First-principles data

K2Au3 (Immm) was studied in r2SCAN+rVV10, where its density equals 8.45 g/cm³, its energy above competing phases equals -25 meV/atom, its cohesive energy equals 2.97 eV/atom and its states at Fermi level equals 0.20 per eV per atom.

CuHgTeI (R3m, No. 160) was studied in r2SCAN+rVV10, where its density equals 6.83 g/cm³, its energy above competing phases equals 91 meV/atom and its cohesive energy equals 2.33 eV/atom.

Within DFT-r2SCAN, Na2ZnP2O7 (P4_2/mnm, No. 136) is found to have a density of 3.11 g/cm³ and a cohesive energy of 4.86 eV/atom.

Within r2SCAN+D4, Ta2BSe2 (P6_3/mmc, No. 194) is found to have a density of 9.41 g/cm³, an energy above competing phases of 296 meV/atom and a states at Fermi level of 0.36 per eV per atom.

scandium tantalum oxide (ScTaO4) (I-4m2, No. 119) was studied in DFT-r2SCAN, where its density equals 6.10 g/cm³ and its cohesive energy equals 7.34 eV/atom.

rubidium telluride (RbTe4) (P2_1/c, No. 14) was studied in r2SCAN+rVV10, where its density equals 5.28 g/cm³, its energy above competing phases equals 20 meV/atom and its cohesive energy equals 2.60 eV/atom.

Within DFT-r2SCAN, NaCaBO3 (C2/c, No. 15) is found to have a density of 2.76 g/cm³ and a cohesive energy of 5.71 eV/atom.

cesium chromium nitride (Cs3CrN3) (C2/m, No. 12) was studied in DFT-r2SCAN, where its density equals 4.91 g/cm³, its energy above competing phases equals 7 meV/atom and its cohesive energy equals 3.21 eV/atom.

Within r2SCAN+rVV10, indium aluminum sulfide (InAlS3) (P6_1, No. 169) is found to have a density of 3.40 g/cm³, an energy above competing phases of 4 meV/atom and a cohesive energy of 4.14 eV/atom.

Within r2SCAN+rVV10, Cs2TlSbI6 (Fm-3m, No. 225) is found to have a density of 4.68 g/cm³, an energy above competing phases of 44 meV/atom and a cohesive energy of 2.55 eV/atom.

Within DFT-r2SCAN, cobalt beryllium arsenide (CoBe2As) (P4/nmm, No. 129) is found to have a density of 4.68 g/cm³, an energy above competing phases of 253 meV/atom, a cohesive energy of 3.79 eV/atom and a states at Fermi level of 0.42 per eV per atom.

pyrite-type ZnS2 was studied in r2SCAN+rVV10, where its density equals 4.14 g/cm³, its energy above competing phases equals 112 meV/atom and its cohesive energy equals 3.15 eV/atom.